First-principles data

formula & symmetry & case & functional & remark & result \\
\hline
α-gallium nitride & - & $\mathrm{B_{Ga}}$–$\mathrm{Fe_{Ga}}$ center, in its lowest form at each charge & HSE06 hybrid DFT & not checked against measurements & lowest eigenvalue of the elastic dipole tensor in charge state 0 (positive for lattice expansion) -16.2 eV; middle principal value of the elastic dipole tensor P$_{ij}$ at q = 0 (positive = expands the crystal) -16.1 eV; P$_1$ in the 0 charge state (elastic dipole principal values ordered P$_1$ ≥ P$_2$ ≥ P$_3$, positive for dilatation of the crystal) -14.7 eV \\
beta-silicon carbide & - & $\mathrm{B_{Si}}$–$\mathrm{C_{Si}}$ center, in its lowest form at each charge & HSE06 hybrid DFT & not checked against measurements & minimum principal component of the elastic dipole tensor, charge state +1, Fermi level at the valence band maximum (positive for expansion) -25.3 eV; second-largest principal value of the elastic dipole tensor P$_{ij}$ at q = +1 with the Fermi level at the valence band edge (positive sign for expansion) -22.1 eV; elastic dipole tensor, max. principal value (q = +1, E$_F$ at VBM, > 0 for expansion) -8.5 eV \\
baddeleyite-type hafnium oxide & - & $\mathrm{W_{i}}$ defect, in its lowest form at each charge & r2SCAN meta-GGA & the supercell may bias an open shell's anisotropy; not checked against measurements & minimum principal component of the elastic dipole tensor, charge state +1, Fermi level at the valence band maximum (positive for expansion) 14.5 eV; second-largest principal value of the elastic dipole tensor P$_{ij}$ at q = +1 with the Fermi level at the valence band edge (positive sign for expansion) 17.7 eV; elastic dipole tensor, max. principal value (q = +1, E$_F$ at VBM, > 0 for expansion) 27.8 eV \\
alpha-Al2O3 & R-3c & Ga on Al's site next to Hf on Al's site, in its lowest form at each charge & r2SCAN meta-GGA & not checked against measurements & minimum principal component of the elastic dipole tensor, charge state -1, Fermi level at the valence band maximum (positive for expansion) 22.7 eV; second-largest principal value of the elastic dipole tensor P$_{ij}$ at q = -1 with the Fermi level at the valence band edge (positive sign for expansion) 40.8 eV; elastic dipole tensor, max. principal value (q = -1, E$_F$ at VBM, > 0 for expansion) 40.8 eV \\
rhombohedral lanthanum aluminate & R$\bar{3}$c & $\mathrm{Sr_{La}}$ defect, in its lowest form at each charge & HSEsol & rough, as the host's stress is far from linear; not checked against measurements & minimum principal component of the elastic dipole tensor, charge state -1, Fermi level at the valence band maximum (positive for expansion) -0.2 eV; second-largest principal value of the elastic dipole tensor P$_{ij}$ at q = -1 with the Fermi level at the valence band edge (positive sign for expansion) -0.2 eV; elastic dipole tensor, max. principal value (q = -1, E$_F$ at VBM, > 0 for expansion) 1.3 eV \\
CuAu-type In$_{0.5}$Ga$_{0.5}$As & - & $\mathrm{In_{As}}$ defect, an ordered alloy, in its lowest form at each charge & DD-r2SCAN & not checked against measurements & lowest eigenvalue of the elastic dipole tensor in charge state 0 (positive for lattice expansion) -7.2 eV; middle principal value of the elastic dipole tensor P$_{ij}$ at q = 0 (positive = expands the crystal) 9.2 eV; P$_1$ in the 0 charge state (elastic dipole principal values ordered P$_1$ ≥ P$_2$ ≥ P$_3$, positive for dilatation of the crystal) 11.6 eV \\
rutile SnO2 & P42/mnm & Bi on Sn's site, in its lowest form at each charge & HSE06 hybrid DFT & not checked against measurements & minimum principal component of the elastic dipole tensor, charge state +1, Fermi level at the valence band maximum (positive for expansion) 1.3 eV; second-largest principal value of the elastic dipole tensor P$_{ij}$ at q = +1 with the Fermi level at the valence band edge (positive sign for expansion) 5.1 eV; elastic dipole tensor, max. principal value (q = +1, E$_F$ at VBM, > 0 for expansion) 5.7 eV \\
monoclinic ZrO2 & P21/c & Mg on Zr's site next to Ta on Zr's site, in its lowest form at each charge & DD-r2SCAN & not checked against measurements & minimum principal component of the elastic dipole tensor, charge state -1, Fermi level at the valence band maximum (positive for expansion) -10.0 eV; second-largest principal value of the elastic dipole tensor P$_{ij}$ at q = -1 with the Fermi level at the valence band edge (positive sign for expansion) -4.1 eV; elastic dipole tensor, max. principal value (q = -1, E$_F$ at VBM, > 0 for expansion) -2.6 eV \\
HfSiO4 & I41/amd & P on Si's site next to Ti on Hf's site, in its lowest form at each charge & DD-r2SCAN & the supercell may bias an open shell's anisotropy; not checked against measurements & minimum principal component of the elastic dipole tensor, charge state -1, Fermi level at the valence band maximum (positive for expansion) 3.1 eV; second-largest principal value of the elastic dipole tensor P$_{ij}$ at q = -1 with the Fermi level at the valence band edge (positive sign for expansion) 4.5 eV; elastic dipole tensor, max. principal value (q = -1, E$_F$ at VBM, > 0 for expansion) 6.6 eV \\
ordered Hf$_{0.5}$Zr$_{0.5}$O$_2$ & Pc & $\mathrm{Y_{Zr}}$–$\mathrm{Y_{Zr}}$ center, an ordered alloy, in its lowest form at each charge & r2SCAN meta-GGA & the pair may not be bound; not checked against measurements & minimum principal component of the elastic dipole tensor, charge state -2, Fermi level at the valence band maximum (positive for expansion) 11.7 eV; second-largest principal value of the elastic dipole tensor P$_{ij}$ at q = -2 with the Fermi level at the valence band edge (positive sign for expansion) 22.1 eV; elastic dipole tensor, max. principal value (q = -2, E$_F$ at VBM, > 0 for expansion) 23.1 eV \\
c-indium oxide & - & $\mathrm{C_{O}}$–$\mathrm{Sn_{In}}$ center, in its lowest form at each charge & r2SCAN meta-GGA & the pair may not be bound; the supercell may bias an open shell's anisotropy; not checked against measurements & minimum principal component of the elastic dipole tensor, charge state +2, Fermi level at the valence band maximum (positive for expansion) -1.5 eV; second-largest principal value of the elastic dipole tensor P$_{ij}$ at q = +2 with the Fermi level at the valence band edge (positive sign for expansion) 5.9 eV; elastic dipole tensor, max. principal value (q = +2, E$_F$ at VBM, > 0 for expansion) 12.8 eV \\
zinc-blende aluminum arsenide & F$\bar{4}$3m & $\mathrm{Si_{Al}}$–$\mathrm{Vac_{Al}}$ center, in its lowest form at each charge & HSE06 hybrid DFT & the spin is unsure; not checked against measurements & lowest eigenvalue of the elastic dipole tensor in charge state 0 (positive for lattice expansion) -8.1 eV; middle principal value of the elastic dipole tensor P$_{ij}$ at q = 0 (positive = expands the crystal) -7.7 eV; P$_1$ in the 0 charge state (elastic dipole principal values ordered P$_1$ ≥ P$_2$ ≥ P$_3$, positive for dilatation of the crystal) -2.2 eV \\
periclase (magnesium oxide) & - & $\mathrm{Ga_{Mg}}$–$\mathrm{Li_{Mg}}$ center, in its lowest form at each charge & HSE06 hybrid DFT & not checked against measurements & lowest eigenvalue of the elastic dipole tensor in charge state 0 (positive for lattice expansion) -2.7 eV; middle principal value of the elastic dipole tensor P$_{ij}$ at q = 0 (positive = expands the crystal) -1.9 eV; P$_1$ in the 0 charge state (elastic dipole principal values ordered P$_1$ ≥ P$_2$ ≥ P$_3$, positive for dilatation of the crystal) -1.8 eV \\
diamond cubic silicon & - & $\mathrm{Pt_{Si}}$–$\mathrm{O_{i}}$ center, in its lowest form at each charge & r2SCAN meta-GGA & - & minimum principal component of the elastic dipole tensor, charge state -1, Fermi level at the valence band maximum (positive for expansion) -2.9 eV; second-largest principal value of the elastic dipole tensor P$_{ij}$ at q = -1 with the Fermi level at the valence band edge (positive sign for expansion) 2.0 eV; elastic dipole tensor, max. principal value (q = -1, E$_F$ at VBM, > 0 for expansion) 19.3 eV \\
α-quartz germanium dioxide & - & $\mathrm{Ag_{i}}$ defect, in the lowest form on its migration path & GGA-PBEsol & not checked against measurements & minimum principal component of the elastic dipole tensor, charge state +1, Fermi level at the valence band maximum (positive for expansion) 1.2 eV; second-largest principal value of the elastic dipole tensor P$_{ij}$ at q = +1 with the Fermi level at the valence band edge (positive sign for expansion) 3.7 eV; elastic dipole tensor, max. principal value (q = +1, E$_F$ at VBM, > 0 for expansion) 7.1 eV \\
β-Ga2O3 & C2/m & Mg on Ga's site next to interstitial Ga, in its lowest form at each charge & DD-r2SCAN & not checked against measurements & minimum principal component of the elastic dipole tensor, charge state +2, Fermi level at the valence band maximum (positive for expansion) 3.9 eV; second-largest principal value of the elastic dipole tensor P$_{ij}$ at q = +2 with the Fermi level at the valence band edge (positive sign for expansion) 12.8 eV; elastic dipole tensor, max. principal value (q = +2, E$_F$ at VBM, > 0 for expansion) 23.2 eV \\
wurtzite aluminum nitride & - & $\mathrm{Ti_{Al}}$–$\mathrm{Zn_{Al}}$ center, in its lowest form at each charge & HSE06 hybrid DFT & not checked against measurements & minimum principal component of the elastic dipole tensor, charge state -1, Fermi level at the valence band maximum (positive for expansion) 1.9 eV; second-largest principal value of the elastic dipole tensor P$_{ij}$ at q = -1 with the Fermi level at the valence band edge (positive sign for expansion) 17.0 eV; elastic dipole tensor, max. principal value (q = -1, E$_F$ at VBM, > 0 for expansion) 17.8 eV \\
α-quartz silica & - & $\mathrm{Hf_{Si}}$–$\mathrm{Hf_{Si}}$ center, in its lowest form at each charge & HSE06 hybrid DFT & the supercell may bias an open shell's anisotropy; not checked against measurements & minimum principal component of the elastic dipole tensor, charge state -1, Fermi level at the valence band maximum (positive for expansion) 4.4 eV; second-largest principal value of the elastic dipole tensor P$_{ij}$ at q = -1 with the Fermi level at the valence band edge (positive sign for expansion) 9.5 eV; elastic dipole tensor, max. principal value (q = -1, E$_F$ at VBM, > 0 for expansion) 16.1 eV \\
calcium fluoride (CaF$_2$) & Fm$\bar{3}$m & $\mathrm{Na_{Ca}}$–$\mathrm{Vac_{F}}$ center, in its lowest form at each charge & HSE06 hybrid DFT & the supercell may bias an open shell's anisotropy; not checked against measurements & minimum principal component of the elastic dipole tensor, charge state -1, Fermi level at the valence band maximum (positive for expansion) 2.9 eV; second-largest principal value of the elastic dipole tensor P$_{ij}$ at q = -1 with the Fermi level at the valence band edge (positive sign for expansion) 3.2 eV; elastic dipole tensor, max. principal value (q = -1, E$_F$ at VBM, > 0 for expansion) 3.2 eV \\
anatase (titanium dioxide) & - & $\mathrm{Ag_{i}}$ defect, in the lowest form on its migration path & HSE06 hybrid DFT & not checked against measurements & minimum principal component of the elastic dipole tensor, charge state +1, Fermi level at the valence band maximum (positive for expansion) 10.3 eV; second-largest principal value of the elastic dipole tensor P$_{ij}$ at q = +1 with the Fermi level at the valence band edge (positive sign for expansion) 14.4 eV; elastic dipole tensor, max. principal value (q = +1, E$_F$ at VBM, > 0 for expansion) 14.4 eV \\
cubic zinc telluride & - & $\mathrm{Al_{Zn}}$–$\mathrm{Al_{Zn}}$ center, in its lowest form at each charge & r2SCAN meta-GGA & not checked against measurements & lowest eigenvalue of the elastic dipole tensor in charge state 0 (positive for lattice expansion) -0.2 eV; middle principal value of the elastic dipole tensor P$_{ij}$ at q = 0 (positive = expands the crystal) 2.9 eV; P$_1$ in the 0 charge state (elastic dipole principal values ordered P$_1$ ≥ P$_2$ ≥ P$_3$, positive for dilatation of the crystal) 5.3 eV \\